Ni4Co3PdGe4 (P3m1); MACE-MPA-0 (machine-learned potential); lowest zone-center optical phonon frequency (negative if imaginary) 26.04 cm-1